HCO adsorbed on Al/Co-terminated CoAl(110) precovered with 3.3 Al(CH3) per nm², 0.91 nm² cell; rev-vdW-DF2 (remark: this method missed its lab check on clean surfaces); formation energy (against CH4(g), H2O(g) and H2(g)): 0.83 eV; change in adsorption energy from the clean surface (positive if weaker): -0.02 eV
interstitial H near the interface of Si3N4 on the polar faces of Al0.25Ga0.75N, 2.0 Å into the Al0.25Ga0.75N from interface 2, the N face, (000-1), of Al0.25Ga0.75N against Si3N4, bonded to 1 N at charge +1, bonded to 3 Al at charge -1; TASK (remark: one site in one model; a metastable level in HSE06; the same calculation in HSE06 missed its lab check); transition level above valence band of Al0.25Ga0.75N (0/-1): 1.35 eV
hydroxylated hexagonal La2O3(0001), with 10.0 OH per nm², reaction OH* + H2O2 → OOH* + H2O (surface group's replacement), 1.20 nm² cell; r2SCAN+rVV10 (remark: not checked against measurements; the product isn't quite the equation's); reaction energy (from the separated reactants to the separated products): -0.39 eV; reaction energy (from the separated reactants to the adsorbed products, before desorption): -0.86 eV; desorption energy of the gaseous product: 0.47 eV
Ru in place of one Si atom 5.1 Å below the Si-terminated C49-TiSi2(021) surface, axes a < c < b; rev-vdW-DF2 (remark: this method missed its lab check on pure metals; the real surface would probably be partly covered by its own adatoms); substitution energy (Ru taken from solid Ru, Si returned to solid Si): 0.83 eV
Ga2O3 with an amorphous structure, O atom (bonded to 3 Ga; 2.81 Å from the defect) at an O vacancy (charge +2; the missing O was bonded to 3 Ga; nearest metals Ga at 2.4 Å, Ga at 2.7 Å, Ga at 2.8 Å, Ga at 3.0 Å and Ga at 3.0 Å); HSE06 on r2SCAN geometries (remark: such values missed their lab check; a learned potential made the glass); quadrupole coupling C_Q of ¹⁷O: 5.25 MHz
zinc-blende boron monoarsenide, hafnium interstitial, in the lowest form on its migration path; hybrid DFT (HSE06) (remark: not checked against measurements); relaxation volume (charge 0): 27.4 Å³
fluorinated (-111) surface of monoclinic ZrO2 with 18.0 F atoms per nm², reaction Zr(CF3COO)3* + F* + CF3COOH(g) → Zr(CF3COO)4* + HF(g) at a top Zr atom (originally bonded to 6 F; already out on the surface, 6.4 Å from its lattice site), in a rebuilt form of the surface, 1.33 nm² cell; RPBE//r2SCAN+rVV10 (remark: not checked against measurements; crowded by its periodic images; includes a rearrangement of the surface; the surface has many rebuilt forms, and lower ones may exist; the surface is metastable, as it has a lower form); reaction energy of the ligand's uptake: 0.95 eV
RhSi (Pnma), La migration by the vacancy mechanism, on Si's site, paired with a vacancy of Si, axes b < a < c, rich limits set by the pure elements or spontaneous vacancies, ignoring other compounds; optB86b-vdW on r2SCAN geometries (remark: the same calculation in r2SCAN missed its lab check; may not be converged with the cell's size; diffusion in real samples may be far faster); activation energy of diffusion with equilibrium vacancies (Rh-rich): 1.67 eV; activation energy of diffusion with equilibrium vacancies (Si-rich): 3.24 eV
Ir interstitial in a-Si2N2O, charge +1, mean over cells' lowest sites; DFT (r2SCAN) (remark: a learned potential made the glass; the guest binds to a flaw of the glass in some cells); Bader charge of Ir: 0.03 e; net spin moment: 0.7 μB
OH/H-terminated Si0.5Ge0.5(100) (OH on Si and H on Ge of each dimer, alternating sides along the row), F atom (in C4F6; bonded to C; F-C 1.31 Å; one of 3 alike) of reacted hexafluorobutadiene (inserted into a surface Ge-Si bond), coverage 0.82 per nm²; HSE06 ΔSCF on r2SCAN+rVV10 geometries (remark: not checked against measurements; one random arrangement of the alloy; other products may be lower; less sure, as electrons probably drifted into a level that the hole pulls down); core-level F 1s binding-energy shift (relative to F bonded to C in gaseous C4F6, a mean over 6 such atoms): -1.42 eV
CH3CHCH2(ads) → CH3CHCH(ads) + H(ads) on Al-terminated NiAl(100); RPBE//rev-vdW-DF2 (remark: not checked against measurements); reaction energy (each species adsorbed separately): 0.25 eV
amorphous In-Ga-Zn oxide (In:Ga:Zn = 1:3:2), O atom (bonded to 1 Ga and 2 Zn; 2.66 Å from the defect) at an O vacancy holding one H (charge +1; as H on metal; the missing O was bonded to 2 Ga and 2 Zn; nearest metals Zn at 1.7 Å, Ga at 1.9 Å, Ga at 2.3 Å, Zn at 2.4 Å and Ga at 3.4 Å); LAK on r2SCAN geometries (remark: such values missed their lab check; a learned potential made the glass); quadrupole coupling C_Q of ¹⁷O: -3.34 MHz
amorphous SiO2 with 4.1 F per nm², C atom (bonded to 3 H and N; one of 2 alike) of intact adsorbed HNMe2, coverage 0.69 per nm²; PBEsol ΔSCF on r2SCAN+rVV10 geometries (remark: not checked against measurements; one small patch, and a learned potential made the glass; the surface is metastable, as it has a lower form); core-level C 1s binding-energy shift (relative to C bonded to 3 H and N in gaseous HNMe2): 0.87 eV
the aqueous oxidation of the Ge-H bond of Ge(SiH3)3-H (a cluster model of SiGe) by H2O2 with NH3, 3 further explicit waters, etchant at 1 mol/L, its parts already together, one-step oxidation; PBE0-D3(BJ)/SMD//B3LYP-D4 (remark: this method missed its lab check; B3LYP-D4 and ωB97M-V disagree, so the saddle may be misplaced; ωB97M-V's barriers for Ge and SiGe are far above those from measured etch rates); Gibbs energy barrier at 25 °C (largest rise from the reactants or any minimum reached first): 122.9 kJ/mol; log10 of the Eyring rate per bond in s⁻¹ (25 °C, 1 mol/L of preassociated etchant): -8.7
rutile tin(IV) oxide (P42/mnm), cadmium-on-tin substitution, in its lowest form at each charge; hybrid DFT (HSE06) (remark: not checked against measurements); relaxation volume (charge 0): 4.0 Å³
diamond cubic elemental silicon, interstitial silicon complexed with zinc at a substitutional site, net spin 0 μB at charge +2 and 1 μB at charge +1; hybrid DFT (HSE06) (remark: it has rearranged away from the named sites; such energies were too low in their lab check); vertical emission energy if radiative (electron capture at charge +2): 0.81 eV; vertical photoionization energy (electron release from charge +1): 0.83 eV; vertical emission energy if radiative (hole capture at charge +1): 0.31 eV; vertical photoionization energy (hole release from charge +2): 0.33 eV
hexagonal germanium(IV) oxide, hydrogen interstitial, net spin 1 μB at charge 0 and 0 μB at charge -1; DFT (r2SCAN) (remark: one charge is never the lowest (negative U)); mass-weighted displacement ΔQ between the charge states (0/-1): 9.28 amu^½ Å; largest displacement of an atom between the charge states (0/-1): 0.86 Å
non-crystalline In-Zn oxide of metal composition In:Zn = 1:2, O atom (bonded to 4 In; 2.50 Å from the defect) at interstitial H (charge -1; as H on metal; nearest metals Zn at 1.7 Å, Zn at 2.0 Å, In at 2.0 Å, In at 2.8 Å and Zn at 3.3 Å); LAK on r2SCAN geometries (remark: such values missed their lab check; a learned potential made the glass; it may ionize in a larger cell; usually not the lowest form at this charge); quadrupole coupling C_Q of ¹⁷O: -1.38 MHz
a-Si3N4 with NH2 and NH surface densities of 4.3 and 4.3 nm⁻², band of the antisymmetric N-H stretch of weakly hydrogen-bonded NH2 bonded to Si (one mode per cell) at the reacting site after the step N-H* + Hf(NMe2)4 → N-Hf(NMe2)3* + HNMe2, 1.2 nm² cell; DFT (PBEsol) (remark: such values missed their lab check in r2SCAN+rVV10; one small patch, and a learned potential made the glass; the product may have lower forms); harmonic wavenumber: 3451 cm-1
amorphous HfO2 with 6.7 OH per nm², C atom (in a molecule with no bond to the surface; bonded to 2 H and 2 C; one of 2 alike) of intact adsorbed Ru(EtCp)2, coverage 0.84 per nm²; PBEsol ΔSCF on r2SCAN+rVV10 geometries (remark: not checked against measurements; one small patch, and a learned potential made the glass); core-level C 1s binding-energy shift (relative to C bonded to 2 H and 2 C in gaseous Ru(EtCp)2): -0.81 eV
4H-carborundum, vacant carbon site complexed with a magnesium-on-silicon substitution, in its lowest form at each charge; hybrid DFT (HSE06) (remark: not checked against measurements); change in formation energy at a hydrostatic volume change of -1.5% (charge +1, Fermi level at the valence band top): 85 meV; change in formation energy at a hydrostatic volume change of +1.5% (charge +1, Fermi level at the valence band top): -95 meV; change in formation energy at -2% biaxial strain in the (001) plane (charge +1, Fermi level at the valence band top): 154 meV; change in formation energy at +2% biaxial strain in the (001) plane (charge +1, Fermi level at the valence band top): -143 meV; change in formation energy at -1% strain under uniaxial stress along [100] in the most favourable orientation (charge +1, Fermi level at the valence band top): 44 meV; change in formation energy at +1% strain under uniaxial stress along [100] in the most favourable orientation (charge +1, Fermi level at the valence band top): -18 meV
gas-phase dissociation Si(NMe2)2⁺ → Si(NMe2) + NMe2⁺ (rearranged); ωB97M-V//ωB97X-D3(BJ) (remark: not checked against measurements); dissociation energy at 0 K: 1.80 eV
cubic BN (F-43m) containing 2.7×10²¹ cm⁻³ substitutional Si on N sites (3.12% site fraction), periodic array of neutral dopants, at the undoped r2SCAN lattice, site symmetry 3m, no spin-orbit coupling; LAK on r2SCAN geometries (remark: not checked against measurements; another form is close in energy, and other methods may prefer it); calculated mean energy of the second-lowest minority-spin impurity band in the gap (above the valence band edge): 2.92 eV; calculated bottom of the second-lowest minority-spin impurity band in the gap (above the valence band edge): 2.66 eV; calculated top of the second-lowest minority-spin impurity band in the gap (above the valence band edge): 3.18 eV; filling of the second-lowest minority-spin impurity band in the gap: 0.0 %; share on Si of the second-lowest minority-spin impurity band in the gap: 27 %; share on Si's neighbors of the second-lowest minority-spin impurity band in the gap: 33 %
amorphous indium gallium zinc oxide with an atomic ratio of In:Ga:Zn = 3:2:1, O atom (bonded to 3 In and 1 Zn; to 4 In and 1 Zn without the defect; 3.22 Å from the defect) at an O vacancy holding two H (charge 0; as two H on metals; the missing O was bonded to 2 In, 1 Ga and 1 Zn; nearest metals Zn at 1.7 Å, Ga at 2.0 Å, In at 2.8 Å, In at 2.8 Å and In at 3.2 Å); LAK on r2SCAN geometries (remark: such values missed their lab check; a learned potential made the glass; includes a lasting rearrangement of the glass); quadrupole coupling C_Q of ¹⁷O: -2.12 MHz
amorphous In-Zn oxide (In:Zn = 1:3), Zn atom (bonded to 4 O; 3.06 Å from the defect) at interstitial H (charge -1; as H on metal; nearest metals Zn at 1.6 Å, Zn at 1.7 Å, Zn at 2.8 Å, Zn at 3.1 Å and Zn at 3.2 Å); DFT (r2SCAN) (remark: such values missed their lab check; a learned potential made the glass; usually not the lowest form at this charge; includes a lasting rearrangement of the glass); quadrupole coupling C_Q of ⁶⁷Zn: 24.5 MHz; field-gradient asymmetry η: 0.49
hydroxylated α-phase Al2O3(0001) at 15.3 bridging OH per nm², reaction O-SiH2(NEt2)* + H2O → O-SiH2(OH)* + HNEt2 (co-reactant's ligand exchange; following O-H* + SiH2(NEt2)2 → O-SiH2(NEt2)* + HNEt2; the grafted Si is bonded to one O of the surface), 1.37 nm² cell; RPBE//r2SCAN+rVV10 (remark: r2SCAN+rVV10 missed its lab check on barriers; a higher saddle may lie on the way); activation barrier (from the adsorbed state): 1.73 eV; transition-state energy (relative to the separated reactants): 1.52 eV; reverse barrier (from the adsorbed products): 2.01 eV
lone Co adatom on the Pd-alloyed Mo(110) surface, with Pd in 25% of top-layer sites; transition-state theory on r2SCAN+rVV10 (remark: not checked against measurements; functionals disagree on its spin; the added element's arrangement is assumed; the prefactor is assumed, and may be tenfold off); rate per path of exchange with a surface atom (25 °C): 1.3 s⁻¹; rate per path of exchange with a surface atom (100 °C): 390 s⁻¹; rate per path of exchange with a surface atom (250 °C): 260000 s⁻¹; rate per path of exchange with a surface atom (400 °C): 9.9e+06 s⁻¹
amorphous In-Zn oxide (In:Zn = 5:1), O atom (bonded to 3 In; 3.28 Å from the defect) at an O vacancy (charge +2; the missing O was bonded to 3 In and 1 Zn; nearest metals In at 2.2 Å, In at 2.3 Å, Zn at 2.7 Å, In at 2.7 Å and In at 3.4 Å); DFT (r2SCAN) (remark: such values missed their lab check; a learned potential made the glass); quadrupole coupling C_Q of ¹⁷O: 4.76 MHz; field-gradient asymmetry η: 0.52
Sb interstitial in a-Si3N4, charge -1, Fermi level at mid-gap, mean over cells' lowest sites; r2SCAN+rVV10 on r2SCAN geometries (remark: not checked against measurements; a learned potential made the glass; the guest binds to a flaw of the glass in some cells); solution energy (against bulk Sb): 3.08 eV; solution energy (against a free Sb atom): 0.29 eV
amorphous indium gallium zinc oxide with an atomic ratio of In:Ga:Zn = 2:1:1, Zn atom (bonded to 4 O; 3.43 Å from the defect) at an O vacancy holding one H (charge -1; as H on metal; the missing O was bonded to 1 In, 1 Ga and 1 Zn; nearest metals Zn at 1.5 Å, Ga at 1.8 Å, In at 2.0 Å, Ga at 2.7 Å and Zn at 3.5 Å); LAK on r2SCAN geometries (remark: such values missed their lab check; a learned potential made the glass; the structure isn't a minimum in HSE06; it may ionize in a larger cell; metals trap two of the electrons, and in HSE06 such forms are almost never as stable as charge +1); quadrupole coupling C_Q of ⁶⁷Zn: -22.1 MHz
non-crystalline Ga-Zn oxide of metal composition Ga:Zn = 5:1, O atom (of a hydroxyl; neighbours Ga at 1.86 Å (which has 5 O), Ga at 1.94 Å (5 O); H at 0.997 Å; 1.0 Å from the defect) at interstitial H (charge +1; as a hydroxyl; nearest metals Ga at 2.3 Å, Ga at 2.3 Å, Ga at 2.5 Å, Ga at 3.3 Å and Ga at 3.3 Å); LAK ΔSCF on r2SCAN geometries (remark: a learned potential made the glass; without the cell's charged background, about 0.2 eV higher per unit of positive charge); core-level O 1s binding-energy shift (relative to its element's mean in the defect-free film): 1.23 eV
non-crystalline In-Ga oxide of metal composition In:Ga = 1:1, In atom (bonded to 6 O at 2.10 to 2.38 Å), defect-free, quenched sample 5; HSE06 on r2SCAN geometries (remark: such values missed their lab check, which had only other elements; a learned potential made the glass); quadrupole coupling C_Q of ¹¹⁵In: 194 MHz